DFT (r2SCAN) run on monoclinic V6C3N2 in C2/m, #12 finished: average DOS within approximately ±0.4 eV of the Fermi level = 0.585 states/eV per atom
DFT (r2SCAN) run on Pt8Pd3Au in C2/m finished: average DOS within approximately ±0.4 eV of the Fermi level = 1.390 states/eV per atom, G_Hill = 54.92 GPa, Hill-averaged Young's modulus = 153.0 GPa, maximum phonon frequency at Γ (simulation cell) = 208.9 cm-1, mixing enthalpy with respect to I4/mmm Pt2Pd and I4/mmm Pt2Au = -2.088 meV per atom, νH = 0.393
DFT (PBEsol) run on tetragonal AgCuAl4 in P4/mcc, #124, constrained to the IrCuAl4 lattice finished: average DOS within approximately ±0.4 eV of the Fermi level = 0.352 states/eV per atom
AM05 run on orthorhombic Al2Sn2SeS3 in Fmm2, #42 finished: average DOS within approximately ±0.4 eV of the Fermi level = 0.282 states/eV per atom, mixing enthalpy with respect to I4/mcm AlSnS2 and I4/mcm AlSnSe2 = -0.457 meV per atom
BEEF-vdW run on monoclinic Ti2PS2 in C2/m, #12 finished: average DOS within approximately ±0.4 eV of the Fermi level = 0.466 states/eV per atom
hybrid DFT (HSE06) run on monoclinic NiAgCu3Al2 in Cm, #8 finished: average DOS within approximately ±0.4 eV of the Fermi level = 0.231 states/eV per atom
hybrid DFT (HSE06) run on cubic Ni3Sb in Pm-3m, #221 finished: average DOS within approximately ±0.4 eV of the Fermi level = 0.518 states/eV per atom
DFT (PBEsol) run on monoclinic Ti2MoZr6N3 in C2/m, #12, -1% [010] uniaxial strain finished: average DOS within approximately ±0.4 eV of the Fermi level = 0.739 states/eV per atom, total energy per atom referenced to zero strain = 0.770 meV per atom, axial stress under uniaxial loading (tensile positive) = -1.282 GPa